Computed values

1. AsBa₂PRu₂ (#74): PBEsol electronic density of states near the Fermi level (within about 0.4 eV) 0.670 states/eV per atom, Hill shear modulus 20.76 GPa, modulus of elasticity (Hill average) 51.72 GPa, max. Γ phonon freq. (computed cell) 378.0 cm⁻¹, mixing energy relative to BaRuP and BaRuAs in the P4/nmm structure 1.839 meV/atom, Hill-averaged Poisson ratio 0.245
2. intermetallic Pt₃Sn₄ (#12): PBEsol bulk modulus K 119 GPa
3. SmRh2B2C (I4/mmm): PBEsol average volume per atom 12.3 Å3/atom
4. AlPS₃Se (#1), substitutional mercury impurity at the aluminum site, substituted fraction x = 1/6: OFR2 (remark: doubtful: it includes the strain energy of another functional's geometry) substitutional energy 3.15 eV
5. Ca3V2O8 (C2/m), W substituting for V, 1 in 8: MVS calculated largest energy gap near the Fermi level 3.880 eV, calculated energy of the lowest unoccupied state relative to the highest occupied state 0.000 eV [lab value: undoped Ca3V2O8 (R3c): optical gap 3.5 eV (fundamental absorption boundary, optical absorption)]
6. intermetallic Au₃In, film with its surfaces parallel to the (001) planes, thickness ~10 Å, Al replacing the outermost In atoms: LDA+SOC vacuum work function 5.24 eV
7. intermetallic ScRh₄Ga₃ (#166): r²SCAN electronic density of states near the Fermi level (within about 0.2 eV) 0.280 states/eV per atom
8. (110) intermetallic MgSc₂Mn surface (#123), film 8.9 angstroms in thickness: PBEsol vacuum work function 3.54 eV
9. BaCa₄P₂Sb₂Sr (#107): PBE0-1/3 average volume per atom 36.6 Å3/atom
10. Mg5Zn3O8 (R-3m), Al substituting for Mg (site 1 of 3), 6.67% Al: r²SCAN unit-cell parameter a 3.001 angstrom, unit-cell edge length c 58.91 angstrom, average of the 6 shortest interatomic distances from the doping site 1.971 angstrom, relative change in volume per atom 1.252 %
11. intermetallic TaAu₄ (#12), neutral gold monovacancy (site 2 of 2), in the gold-rich limit, using a cell of 30 atoms: PBEsol energy of formation 0.81 eV
12. intermetallic Nb₃W₆Ta₂Mo (#71): PBEsol average volume per atom 16.3 Å3/atom